With GW (G0W0 from r2SCAN), we obtain for NaAg₂InCl₆ in R3, #146 a theoretical min. direct gap of 4.061 eV.
With PET-OMAD-S (machine-learned potential), we obtain for TaMo₅ in Cmmm, #65 (+2% equibiaxial strain in (001)) a lowest optical phonon frequency at Γ (imaginary shown as negative) of 148.8 cm⁻¹.